First-principles data

At the rev-vdW-DF2 level, an adlayer of tmm on Ru/Si-terminated CsCl-type RuSi(110) (0.97 nm² cell, tmm: trimethylenemethane) (remark: not checked against measurements; the surface itself rearranges; a forced packing, past saturation) shows an integral formation energy per adsorbate at 6.2 nm⁻², CH4(g)/H2(g) references of 5.65 eV.